Simulation summary

CaCd2ZnO4 (P3m1)
functional: PBE+D3(BJ)
theoretical band-gap energy: 0.66 eV

Ti4CN3 (Cmmm)
functional: GGA-PBE
lattice constant a: 6.041 Å
cell length b: 8.539 Å
c: 3.014 Å
mass density: 5.244 g cm⁻³
⟨dNN⟩: 2.125 Å
shortest C nearest-neighbour distance: 2.113 Å